Simulation summary

Cu3AgGe2S6 (space group P1) was studied in BEEF-vdW (remark: doubtful: it includes the strain energy of another functional's geometry), where its enthalpy of mixing ΔH_mix from the Imm2 end members Cu2GeS3 and Ag2GeS3 equals 7.600 meV per atom.